Task: estimate the ωB97M-V//r2SCAN+rVV10 result for the reaction Ru(EtCp)2 → Ru(EtCp)* + EtCp* (Ru(EtCp)2 = bis(ethylcyclopentadienyl)ruthenium) on aminated monoclinic HfO2(001) with 3.8 × 10¹⁴ cm⁻² bridging NH2 and 3.8 × 10¹⁴ cm⁻² bridging OH (A = 1.06 nm² per cell) (remark: r2SCAN+rVV10 missed its lab check on barriers; a lower path may exist; crowded by its periodic images; the slab has a lower form).
Answer: activation barrier (from the adsorbed state) 3.43 eV and transition-state energy (relative to the separated reactants) 2.33 eV

Task: estimate the r2SCAN+rVV10 result for the reaction MoH(C5H5)2* + H2 → MoH2(C5H5)* + CpH on TiN(111), with a full layer of O in the places of the next N, and H on one O in three, carrying the product of O-H* + MoCp2H2 → O-MoH(C5H5)2* + H2 (A = 0.93 nm² per cell) (remark: not checked against measurements; from a constrained structure, not a true saddle; the precursor's own reaction is doubtful; the reference surface relaxed to a lower form).
Answer: activation barrier (from the adsorbed state) 1.26 eV and transition-state energy (relative to the separated reactants) 1.14 eV

Q: What does optB88-vdW//r2SCAN+rVV10 give for the reaction MoO2(acac)2 → C10H13MoO6* + H* (by C-H scission; MoO2(acac)2 = bis(acetylacetonato)dioxomolybdenum) on bare Ru(0001) slab (A = 1.57 nm² per cell) (remark: r2SCAN+rVV10 missed its lab check on barriers; a bond of the adsorbed molecule is much longer than in the gas; a structure isn't fully relaxed)?
A: The activation barrier (from the adsorbed state) is 0.23 eV.

Q: What does optB88-vdW//r2SCAN+rVV10 give for the reaction RuO4 → RuO3* + O* on bare Cu(100) slab (A = 1.01 nm² per cell) (remark: r2SCAN+rVV10 missed its lab check on barriers; a higher saddle may lie on the way; the path was followed in a higher electronic state)?
A: The activation barrier (from the adsorbed state) is 0.30 eV and the transition-state energy (relative to the separated reactants) is -2.46 eV.

Task: estimate the r2SCAN+rVV10 result for the reaction WF5* + H2 → WHF4* + HF on surface product of WF6 + N-H* → N-WF5* + HF on a-Si3N4 with 4.3 NH2 and 4.3 NH sites per square nanometer (A = 1.16 nm² per cell) (remark: not checked against measurements; its edge-sharing tetrahedra may be unusually reactive; one patch of a glass that a learned potential made; the precursor's own reaction is doubtful; the slab has a lower form).
Answer: activation barrier (from the adsorbed state) 1.23 eV, transition-state energy (relative to the separated reactants) 1.13 eV, reaction energy (from the separated reactants to the adsorbed products) 0.86 eV, reaction energy (from the separated reactants to the separated products, with the surface annealed) 1.19 eV and desorption energy of the gaseous product 0.67 eV

Task: estimate the rev-vdW-DF2//r2SCAN+rVV10 result for the reaction N-H* + HfCp(NMe2)3 → N-Hf(C5H5)(NMe2)2* + HNMe2 (HfCp(NMe2)3 = (cyclopentadienyl)tris(dimethylamido)hafnium) on α-cristobalite SiO2(101) with 4.9 NH2 per nm² (1.63 nm² cell) (remark: r2SCAN+rVV10 missed its lab check on barriers; the slab has a lower form; the surface is metastable, as it has a lower form).
Answer: activation barrier (from the adsorbed state) 0.61 eV and transition-state energy (relative to the separated reactants) -0.16 eV

Task: estimate the HSE06-D3(BJ)//r2SCAN+rVV10 result for the reaction Ru(dmbd)(CO)3 → Ru(dmbd)(CO)2* + CO (Ru(dmbd)(CO)3 = tricarbonyl(2,3-dimethylbutadiene)ruthenium) on Si(110) surface with each topmost Si atom capped by one hydrogen atom (A = 1.25 nm² per cell) (remark: r2SCAN+rVV10 missed its lab check on barriers).
Answer: activation barrier (from the adsorbed state) 1.60 eV and transition-state energy (relative to the separated reactants) 1.05 eV